{"compound": "ZnAg2SiS4", "space_group": "Fmm2", "method": "DFT (PBEsol)", "median energy of the optical transitions [eV]": 5.534}